{"formula": "BPSG with an atomic ratio B:P:Si = 3:2:14 (modeled as Si28B6P4O75)", "case": "one CO molecule", "xc": "transition-state theory on r²SCAN+rVV10", "remark": "not checked against measurements; the glass is a bond-switching model; uncertain by an order of magnitude or more; a real film may be far more permeable; in some cells what the saddle joins is unconfirmed, or the top is approximate, as no saddle converged", "log10 of the permeability in mol/(m s Pa) (dilute gas, 25 °C, median over 5 cells)": -27.8, "log10 of the permeability in mol/(m s Pa) (dilute gas, 200 °C, median over 5 cells)": -23.2, "log10 of the permeability in mol/(m s Pa) (dilute gas, 400 °C, median over 5 cells)": -20.8, "log10 of the permeability in mol/(m s Pa) (dilute gas, 900 °C, median over 5 cells)": -18.2}
{"formula": "the aqueous equilibrium C7H5NO4 ⇌ C7H4NO4⁻ + H⁺", "case": "ligand, in any protonation state: dipicolinate", "xc": "ωB97M-V/C-PCM//B3LYP-D4 with no outer waters and a literature proton hydration energy", "remark": "the same calculation in ωB97M-V/SMD missed its lab check", "pKa at 25 °C": 3.8}
{"formula": "GaAs", "case": "H substitutional on As, charge state -2, off-site H (interstitial–vacancy-like), free-carrier scattering neglected, defect concentration 1×10²⁰ cm⁻³", "xc": "HSE06 (partly with r²SCAN force constants) + T-matrix and Boltzmann transport", "remark": "the same calculation in r2SCAN missed its lab check on dopants that give free carriers; the defect's scattering is probably a little low; may not be converged in the phonon mesh; from a small supercell, whose images affect the defect strongly; rough, as an atom is too loosely held to be harmonic", "lattice thermal conductivity at 200 K [W/(m K)]": 10.9, "lattice thermal conductivity at 400 K [W/(m K)]": 8.60, "lattice thermal conductivity at 600 K [W/(m K)]": 7.10}
{"formula": "hexagonal La2O3", "sg": "P-3m1", "case": "Mn substitutional on La, μ_tot(q = +3) = 1 μB, μ_tot(q = +2) = 2 μB", "xc": "HISS", "remark": "the spin is unsure; may be a broken-symmetry spin state; the host also self-traps holes; such barriers missed their lab check, and real ones can be far lower", "classical capture barrier from the configuration-coordinate curves (hole capture at charge +2) [eV]": 0.00, "Marcus capture barrier (hole capture at charge +2) [eV]": 0.01}